Experimentally, Na3AlAs2 (Ibam) has a density of 2.8 g/cm³ (orthorhombic, calculated from lattice parameters, X-ray). DFT (r2SCAN) predicts that Na3AlAs2 (#72) has a mass density of 2.83 g cm⁻³, an energy above the lowest-energy combination of other phases of -42 meV atom⁻¹ and an atomization energy per atom of 2.76 eV/atom.

DFT (r2SCAN) predicts that PtAlSn (#216) has a mass density of 9.65 g cm⁻³, an atomization energy per atom of 4.88 eV/atom and a Fermi-level density of states of 0.331 per eV per atom.

DFT (r2SCAN) predicts that Gd4PtGa12 (#229) has a mass density of 8.65 g cm⁻³, an energy above the lowest-energy combination of other phases of -6 meV atom⁻¹, an atomization energy per atom of 3.94 eV/atom and a Fermi-level density of states of 0.19 per eV per atom.

DFT (r2SCAN) predicts that TlPtF3 (Pm-3m) has a mass density of 9.11 g cm⁻³ and an atomization energy per atom of 3.44 eV/atom.